Simulation summary

Within r2SCAN molecular dynamics, one impact of a neutral 6.8 eV Xe atom on Pt(111) without adsorbates (incident at 30° from the normal, on a line that passes 0.53 Å from Pt at the top and 0.58 Å from Pt 2.3 Å below the top, slab at 0 K, depths below the host's highest atom, negative above it) (remark: one trajectory, not a mean) is found to have a kinetic energy of the target slab 364.2 fs into the simulation of 2.40 eV. Within r2SCAN molecular dynamics, one impact of a neutral 8 eV He atom on W(100) without adsorbates (incident along the normal, on a line that passes 0.19 Å from W 1.5 Å below the top and 0.21 Å from W 4.7 Å below the top, slab at 0 K, depths below the host's highest atom, negative above it) (remark: one trajectory, not a mean) is found to have a kinetic energy of the target slab 0.7 fs into the simulation of 0.00 eV, a kinetic energy of the target slab 4 fs into the simulation of 0.00 eV, a kinetic energy of the target slab 7.4 fs into the simulation of 0.00 eV, a kinetic energy of the target slab 11.1 fs into the simulation of 0.00 eV, a kinetic energy of the target slab 15.3 fs into the simulation of 0.02 eV and a kinetic energy of the target slab 20.1 fs into the simulation of 0.15 eV.